First-principles data

formula	space group	case	functional	remark	result
SnIn3Pd12	P4/mmm	-	DFT-r2SCAN	-	average volume per atom 16.0 Å3/atom
Ga2Ba3Ge2	Immm	+2.4% biaxial strain in the (001) plane, other dimensions held	DFT-r2SCAN	doubtful	strain energy Es 9.352 meV atom⁻¹
Y2C3N6	C2/m	-	r2SCAN+rVV10	-	calculated band-gap energy 2.76 eV
Al5GaInN7	R3m	-	DFT (LDA)	-	calculated Eg (direct) 1.518 eV
Ru2Ge	P63/mmc	-	PET-OMat-S (machine-learned potential)	-	C11 188.0 GPa; C12 318.1 GPa; C13 158.1 GPa; C33 311.8 GPa; C44 20.51 GPa
Ti2NbCo6Ni3	R3m	-	SevenNet-l3i5 (machine-learned potential)	-	average volume per atom 11.8 Å3/atom
InCs2SbI6	Fm-3m	-	DFT-HSE06	-	calculated band-gap energy 0.18 eV
Ru3NbO8	C2/m	at 5 GPa	MS-PBEl	-	average volume per atom 10.8 Å3/atom